Simulation summary

formula; space group; method; remark; energy of mixing from Sn2S3Se and Sn2S3Te in the P21/m structure [meV/atom]
Sn4S6TeSe; Pm, no. 6; revPBE+D3(BJ); doubtful: it includes the strain energy of another functional's geometry; 3.327